Calculated properties

a regular Hf-O bond near the interface of amorphous HfO2 on monolayer MoS2, 2.1 Å into the amorphous HfO2 from interface 1, total charge 0, reaction: Hf-O + HF → Hf-F + H-O by r2SCAN+rVV10 (remark: one path at one site in one model; a doubtful saddle; no saddle lies above both ends; not checked against measurements) → reverse barrier 1.31 eV
AlN (aluminum nitride), Ca-Y pair (Ca_{Al}–Y_{Al}), charge +1, spin 1, about Cs symmetry, nucleus: Al with 4 N at 1.86 to 1.90 Å, 1.9 Å from the atom with the most spin, mean of 2 alike by HSE (remark: the isotropic part lacks core polarization) → isotropic ²⁷Al HFCC -13.6 MHz, b(²⁷Al) = (A_∥ − A_iso)/2 0.46 MHz
a free-standing (01-11) film of 6 cation layers cut from hexagonal (P-3m1) La2O3, indexed on a 3.9 × 3.9 × 6.1 Å cell, 2×1 cell, with 1 × (O replaced by 2 Cl) on each face per 55 Å² cell by r2SCAN+rVV10 (remark: not checked against measurements; the k-mesh can miss a band edge) → ionisation energy (mean of both faces) 7.33 eV, electron affinity χ (two-surface average) 3.12 eV, calculated band gap (counting any surface states) 4.22 eV
In vacancy near the interface of Al2O3 on cation-terminated In0.5Ga0.5As(001), 3.3 Å into the In0.5Ga0.5As from interface 2, the lower cation-terminated (001) face of In0.5Ga0.5As against Al2O3, at a site bonded to 4 As by TASK (remark: one site in one model; the defect moves or rebonds away from this site; not converged with the cell's size; the same calculation in HSE06 missed its lab check) → defect effective U parameter centered on charge state +2 -1.50 eV
Mn_2 cluster adsorbed on a freestanding MoS2 monolayer with a top-side S vacancy concentration of 1/16, unreacted with the surface by r2SCAN+rVV10 (remark: this method missed its lab check; only one of the forms has an atom in the vacancy; the heaped form may be barely stable, or a saddle; its magnetic state differs between methods; the flat form isn't level) → ΔE(upright or heaped − flat-lying) 2.61 eV
amorphous In-Zn oxide (In:Zn = 1:2), H atom (neighbours Zn at 1.71 Å (which has 3 O), In at 1.96 Å (5 O); nearest O at 2.69 and 2.70 Å) at an O vacancy holding one H (charge -1; as H on metal; the missing O was bonded to 2 In and 2 Zn; nearest metals Zn at 1.9 Å, In at 2.1 Å, In at 2.3 Å, Zn at 2.7 Å and Zn at 3.2 Å) by r²SCAN (remark: such values missed their lab check, which had only other elements; a learned potential made the glass; it may ionize in a larger cell; metals trap two of the electrons, and in HSE06 such forms are almost never as stable as charge +1) → ²H quadrupole coupling constant C_Q 0.066 MHz, asymmetry η_Q of the quadrupole coupling tensor 0.06
bare Cu(111), C atom (bonded to 3 H and N; one of 2 alike) of intact adsorbed (3-dimethylaminopropyl)dimethylindium, coverage 1.14 per nm² by RPBE ΔSCF on r2SCAN+rVV10 geometries (remark: not checked against measurements; partly dissociated, with a bond stretched by over 18%; at best metastable, as a reacted form is lower) → core-level C 1s binding-energy shift (relative to C bonded to 3 H and N in gaseous InMe2(dmp), after adding the adsorbate-free surface's work function) -1.70 eV
GaN (gallium(III) nitride), Mn-Zn pair (Mn_{Ga}–Zn_{Ga}), charge 0, spin 3/2, about Cs symmetry, nucleus: Ga with 4 N at 1.93 to 2.00 Å, 3.18 Å from the atom with the most spin by HSE (remark: the isotropic part lacks core polarization) → principal value of A(⁶⁹Ga) closest to zero 17.6 MHz, ⁶⁹Ga A-tensor eigenvalue of intermediate magnitude 17.9 MHz, ⁶⁹Ga principal hyperfine coupling constant (largest in magnitude) 20.4 MHz